First-principles data

DFT-r2SCAN predicts that Sn2RhSr2 in C2/m, no. 12 has an interband contribution to ε2 at 0.5 eV of 43, an interband contribution to ε2 at 0.75 eV of 29, an interband contribution to ε2 at 1 eV of 18, an interband contribution to ε2 at 1.25 eV of 18, an interband contribution to ε2 at 1.5 eV of 14 and an interband contribution to ε2 at 2 eV of 14.
DFT-r2SCAN gives AuAgLa2Ge2 in P-6m2, no. 187 a plasma frequency of 1.32 eV, a square root of the mean-square Fermi velocity of 3.37 ×10⁵ m/s, a ρλ of 114 ×10⁻¹⁶ Ω m², a minimum plasma frequency of 0.68 eV, a maximum plasma frequency of 1.55 eV and a ρλ along the most favorable axis of 85.8 ×10⁻¹⁶ Ω m².
DFT-r2SCAN gives Sr4Ba5 in I4/mmm, no. 139 a plasma frequency of 1.38 eV, a square root of the mean-square Fermi velocity of 2.08 ×10⁵ m/s, a ρλ of 59.4 ×10⁻¹⁶ Ω m², a minimum plasma frequency of 1.32 eV, a maximum plasma frequency of 1.50 eV and a ρλ along the most favorable axis of 47.6 ×10⁻¹⁶ Ω m².
DFT-r2SCAN predicts that Ti16C5N3 in Cm, no. 8 has a V/N of 12.9 Å^3/atom.
DFT-r2SCAN predicts that Rh8AuB5 in C2/m has a ρλ product along the least favorable axis of 16.0 ×10⁻¹⁶ Ω m².
r2SCAN+rVV10 predicts that Sn2BaTe3 in C2/c, no. 15 has a b-axis electron effective mass of 0.14 m_e, an electron effective mass along a direction 5° from [001] of 1.1 m_e and an electron effective mass at 5° from the normal to the bc plane of 2.3 m_e.
DFT-HSE06 gives C25H27N3O4 in P1, no. 1 a calculated smallest direct gap of 3.14 eV and a calculated SOC-corrected band gap of 3.14 eV.
DFT-r2SCAN predicts that MnCeBaN4 in P21/m, no. 11 has a calculated energy gap Eg in the insulating spin channel of 1.70 eV.
r2SCAN+rVV10 predicts that GaCa3As3 in P63/m, no. 176 has a density of states effective mass for electrons of 7.3 m_e, a NC (300 K) of 4.9e+20 cm^-3, an energy separation to the next conduction band of 0.00 eV, a mh* of 0.97 m_e, a hole DOS mass mdh of 3.9 m_e and a Nv at 300 K of 1.9e+20 cm^-3.
DFT-r2SCAN gives Al3Au4MgBa2 in P-4m2, no. 115 an interband contribution to ε2 at 3 eV of 6.3 and an interband contribution to ε2 at 5 eV of 6.4.
DFT-r2SCAN predicts that Ga3Pt4Y2 in Cmce, no. 64 has an interband contribution to ε2 at 3 eV of 12 and an interband contribution to ε2 at 5 eV of 7.6.
r2SCAN+rVV10 gives NbBr3 in P-1 a V/N of 27.2 Å^3/atom.